Calculated properties

A neutral In antisite on the As site (next to 3 Ga and 1 In) in ordered In₀.₅Ga₁.₅NAs in Pm, monoclinic (32 atoms/cell) was studied in DFT-LDA, where its density of states within about 0.4 eV of the Fermi level equals 0.169 states/eV per atom.
Within r2SCAN+SOC, Te-site Bi (site 1 of 4) in ordered ZrTa₀.₅Nb₀.₅Te₄ in P3̄m1, trigonal (1 out of 24) is found to have a density of states within about 0.4 eV of the Fermi level of 0.490 states/eV per atom.
Nb-site Ru in Cu3Au-type NbIr₃ (1 out of 8) was studied in HSE, where its density of states within about 0.4 eV of the Fermi level equals 0.411 states/eV per atom.
A neutral Fe vacancy in FeCo₃ in I4/mmm, tetragonal (32 atoms/cell) was studied in HSE, where its density of states within about 0.4 eV of the Fermi level equals 0.257 states/eV per atom, its spin polarisation near the Fermi level equals -20.21 %, its net spin moment of the cell equals 66.48 μB and its largest spin moment on one atom equals 3.264 μB.
Within BLYP, YLuNi₂In₄ in Amm2, orthorhombic is found to have a density of states within about 0.4 eV of the Fermi level of 0.514 states/eV per atom.
Within GGA-PBEsol, ThAsS in P4/nmm, tetragonal (remark: doubtful) is found to have a density of states within about 0.4 eV of the Fermi level of 0.429 states/eV per atom.
Within r²SCAN, TaPd6Zn in P4/mmm is found to have a density of states within about 0.4 eV of the Fermi level of 0.426 states/eV per atom.
Y₆Cu₄AgAu in I4/mmm, tetragonal was studied in r²SCAN, where its density of states within about 0.4 eV of the Fermi level equals 0.623 states/eV per atom, its Young's modulus (Hill average) equals 86.67 GPa and its energy of mixing from Y3Cu2Au and Y3Cu2Ag in the P4/mmm structure equals -1.780 meV/atom.
SrCaGaSi in Amm2, orthorhombic was studied in vdW-DF2, where its density of states within about 0.4 eV of the Fermi level equals 0.425 states/eV per atom.
A neutral Pd antisite on the Ca site (16-fold site) in Ca₃Pd₇Ag₂ in C2/m, monoclinic (36 atoms/cell) was studied in GGA-PBEsol (remark: doubtful: it relaxed to a cell whose proportions differ from the given one's by over 8%), where its density of states within about 0.4 eV of the Fermi level equals 0.535 states/eV per atom.
Within optB88-vdW, a neutral C antisite on the Ni site in ScCo₂NiC in P4/mmm, tetragonal (30 atoms/cell) is found to have a density of states within about 0.4 eV of the Fermi level of 0.633 states/eV per atom.
Within r²SCAN, Pd-site Au (site 3 of 3) in ordered SrPd₂Ge₁.₅Si₀.₅ in P4̄m2, tetragonal (1 out of 16) is found to have a density of states within about 0.4 eV of the Fermi level of 0.460 states/eV per atom.
Within r²SCAN, Ba₃Fe₂InO₉ in P3̄m1, trigonal is found to have a density of states within about 0.4 eV of the Fermi level of 0.153 states/eV per atom and a largest spin moment on one atom of 3.027 μB.
Within BEEF-vdW, ScMn₆Sn₆ in P6/mmm, hexagonal (remark: doubtful: the average over energy may be far from the value at the Fermi level itself, and can even change the other way) is found to have a density of states within about 0.4 eV of the Fermi level of 0.559 states/eV per atom and a spin polarisation near the Fermi level of -13.46 %.
Cr-site Mo in La₂Cr₂C₃ in C2/m, monoclinic (1 out of 8) was studied in vdW-DF-cx, where its density of states within about 0.4 eV of the Fermi level equals 0.684 states/eV per atom.
Sn₅Si₂Ge₇ in R3m, rhombohedral was studied in r2SCAN+D3(BJ)-ATM, where its density of states within about 0.4 eV of the Fermi level equals 0.070 states/eV per atom.
Within HSE, C-site P (next to 4 Si) in WSi₂C₃ in P3m1, trigonal (1 out of 12) is found to have a density of states within about 0.4 eV of the Fermi level of 0.235 states/eV per atom.
Within GGA-PBEsol, Ta-site Zr (next to 12 Co, 3 Ta and 1 W) in ordered TaW₀.₅Mo₀.₅Co₄ in P3m1, trigonal (1 out of 6) is found to have a density of states within about 0.4 eV of the Fermi level of 1.486 states/eV per atom, a spin polarisation near the Fermi level of -3.45 %, a net spin moment of the cell of 3.503 μB and a largest spin moment on one atom of 0.207 μB.
Within r²SCAN, a neutral C vacancy in Y₄CNO₂ in I4/mmm, tetragonal (32 atoms/cell) is found to have a density of states within about 0.4 eV of the Fermi level of 0.221 states/eV per atom.
In₃AlN₃As in Pm, monoclinic was studied in r2SCAN+D3(BJ) (remark: doubtful: it relaxed to a cell whose proportions differ from the given one's by over 8%), where its density of states within about 0.4 eV of the Fermi level equals 0.072 states/eV per atom.
Within GGA-PBEsol, a neutral Si vacancy in Lu5Si3 in P63/mcm (32-atom cell) is found to have a density of states within about 0.4 eV of the Fermi level of 0.619 states/eV per atom.
Cd substituting for Mg in Ca4MgAg5 in P4/mmm (1 in 4) was studied in DFT-LDA, where its density of states within about 0.4 eV of the Fermi level equals 0.550 states/eV per atom.
Within rev-vdW-DF2, Si-site Sn in Co₃Si in P6₃/mmc, hexagonal (1 out of 6) is found to have a density of states within about 0.4 eV of the Fermi level of 1.397 states/eV per atom, a spin polarisation near the Fermi level of -47.99 %, a net spin moment of the cell of 17.75 μB and a largest spin moment on one atom of 1.120 μB.
Within r²SCAN, Ge-site Al (9-fold site) in Pd₃Ni₄Ge₄ in Imm2, orthorhombic (1 out of 12) is found to have a density of states within about 0.4 eV of the Fermi level of 0.423 states/eV per atom.